We ran HSE06 on FO$_7$V$_3$ (Pmmn) and found that its calculated lowest direct bandgap is 4.20 eV, its crystallographic density D$_x$ is 3.36 g/cm3 and its formation energy with respect to competing phases is 91 meV atom⁻¹. When LaNO$_5$SrTi$_2$ (Pc) is calculated with HSE06, the calculated lowest direct bandgap is 2.79 eV. We ran HSE06 on HgZn4Te5 (P21) and found that its calculated lowest direct bandgap is 1.80 eV and its calculated E$_g$ (with SOC) is 1.49 eV. When BaSnTe$_4$Tl$_2$ (Pnma) is calculated with r²SCAN+rVV10, the calculated lowest direct bandgap is 1.01 eV. When S$_4$SnSr$_3$ (R-3m) is calculated with HSE06, the calculated lowest direct bandgap is 2.42 eV. When NaGdTi2O6 (Cmcm) is calculated with HSE06, the calculated lowest direct bandgap is 3.74 eV and the calculated E$_g$ (with SOC) is 3.72 eV. We ran HSE06 on Li2Zn3Ge3P4S4 (P-4) and found that its calculated lowest direct bandgap is 2.47 eV, its crystallographic density D$_x$ is 3.52 g/cm3 and its formation energy with respect to competing phases is 21 meV atom⁻¹. We ran r²SCAN+U on HgNi3O2(TeO3)2 (R-3m) and found that its calculated lowest direct bandgap is 2.70 eV. When Al$_2$AuInLi$_2$Pd$_2$Ti$_3$ (Imm2) is calculated with HSE06, the calculated lowest direct bandgap is 0.95 eV, the calculated E$_g$ (with SOC) is 0.94 eV, the crystallographic density D$_x$ is 6.99 g/cm3 and the formation energy with respect to competing phases is 52 meV atom⁻¹. We ran HSE06 on HfO$_{25}$SbTa$_7$Te (Amm2) and found that its calculated lowest direct bandgap is 1.93 eV, its crystallographic density D$_x$ is 7.27 g/cm3 and its formation energy with respect to competing phases is 31 meV atom⁻¹. We ran HSE06 on Al$_4$GaN$_5$ (Imm2) and found that its calculated lowest direct bandgap is 4.39 eV and its calculated E$_g$ (with SOC) is 4.36 eV. When AlHgSbTe (Pmn2$_1$) is calculated with HSE06, the calculated lowest direct bandgap is 1.14 eV.